Calculations on near-interfacial O_i defect in an a-Al2O3/a-InGa3Zn2O8 stack (z = 3.6 Å into a-Al2O3 (z = 0 at interface 1), bonding neighbors: q = +1, 1 Al + 1 O, and q = -2, 4 Al) with r2SCAN (remark: one site in one model; a metastable level in HSE06; the same calculation in HSE06 missed its lab check) yield a transition level above valence band of amorphous InGa3Zn2O8 (-1/-2) of 1.43 eV.